We ran DFT-PBEsol on Cl at the coincidence interface of Ir(111) with bcc Ta(110) (one solute atom per 0.77 nm², matched at 6:5 surface cells, rotated by 19.5°, Ta strained by 0.8% and -1.3%) (remark: the same calculation in r2SCAN missed its lab check; an idealized interface, with no sites tried inside the Ta; the conductor would break within itself first) and found that its change in Griffith work of interfacial separation per solute atom (Rice-Wang, negative if embrittling), solute on the tantalum fracture surface is -5.44 eV.
When Ag at the Cu(111)/TiN(111) coincidence interface with N-terminated TiN (one solute atom per 0.66 nm², matched at 4:3 surface cells, rotated by 30°, TiN strained by -2.4% and -2.4%) is calculated with RPBE (remark: the same calculation in r2SCAN missed its lab check; an idealized interface, with no sites tried inside the TiN), the change in Griffith work of interfacial separation per solute atom (Rice-Wang, negative if embrittling), solute on the copper fracture surface is -0.44 eV.
When interstitial F at the coincidence interface of Si-terminated CoSi2(111) with β-Si3N4(0001) (one solute atom per 0.49 nm², matched at 4:1 surface cells, rotated by 0°, Si3N4 strained by -1.2% and -1.2%) is calculated with DFT-r2SCAN (remark: this method missed its lab check; an idealized interface, with no sites tried inside the Si3N4; may not be fully relaxed; the fracture surfaces are metastable), the effect of solute on work of separation, per solute atom, Rice-Wang (positive = cohesion-enhancing, negative = embrittling), CoSi₂-side fracture surface carrying the solute is -1.49 eV and the change in work of separation per unit area, solute on the CoSi₂ fracture surface is -0.49 J m⁻².
We ran DFT-r2SCAN on Co at the coincidence interface between Ru(0001) and β-Si₃N₄(0001) (one solute atom per 1.58 nm², matched at 25:3 surface cells, rotated by 30°, Si3N4 strained by 2.6% and 2.6%) (remark: this method missed its lab check; an idealized interface, with no sites tried inside the Si3N4; includes a transfer of charge that parted faces wouldn't have) and found that its effect of solute on work of separation, per solute atom, Rice-Wang (positive = cohesion-enhancing, negative = embrittling), Si₃N₄-side fracture surface carrying the solute is 0.51 eV and its change in work of separation per unit area, solute on the Si₃N₄ fracture surface is 0.05 J m⁻².
We ran RPBE on fcc Rh Σ7 (321)[-111] symmetrical tilt boundary containing C (one solute atom per 0.81 nm²) (remark: only its sign in r2SCAN was checked against measurements) and found that its ΔW_sep per solute atom (Rice-Wang), solute at the most stable site of either fracture surface, negative for embrittlement is -0.62 eV.
We ran DFT-PBEsol on Si at a Σ3(110) twist GB in bcc Mo (one solute atom per 0.84 nm²) (remark: only its sign in r2SCAN was checked against measurements) and found that its ΔW_sep per solute atom (Rice-Wang), solute at the most stable site of either fracture surface, negative for embrittlement is -0.96 eV.
When silicon substituted for aluminum at the coincidence-site-lattice (CSL) interface of NiAl(110) and Ru(0001) (one solute atom per 0.93 nm², matched at 8:15 surface cells, rotated by 30°, Ru strained by -0.2% and -2.2%) is calculated with DFT-PBEsol (remark: the same calculation in r2SCAN missed its lab check; an idealized interface, with no sites tried inside the Ru; the conductor would break within itself first), the change in Griffith work of interfacial separation per solute atom (Rice-Wang, negative if embrittling), solute on the ruthenium fracture surface is 1.69 eV.
When Ta at the Rh(111)/α-quartz SiO₂(0001) coincidence interface with O-terminated SiO₂ (one solute atom per 0.81 nm², matched at 13:4 surface cells, rotated by 13.9°, SiO2 strained by -1.5% and -1.5%) is calculated with RPBE (remark: the same calculation in r2SCAN missed its lab check; an idealized interface, with no sites tried inside the SiO2; the fracture surfaces are metastable; the bare oxygen-rich face may have a lower form), the change in Griffith work of interfacial separation per solute atom (Rice-Wang, negative if embrittling), solute on the rhodium fracture surface is 1.68 eV.